DD-PBE0 on HSE06 geometries gives Cd incorporated on the In sublattice in cubic In2O3 (charge +1, spin 1, on the In site with 6 O at a mean 2.19 Å, about C2 symmetry, nucleus: In with 6 O at 2.13 to 2.22 Å, 4.33 Å from the atom with the most spin, mean of 2 alike) (remark: a lower, rearranged state exists; the isotropic part lacks core polarization) an indium-115 isotropic HFC constant of -24.0 MHz and an anisotropic ¹¹⁵In hyperfine interaction constant b (A∥ = a + 2b) of 0.57 MHz.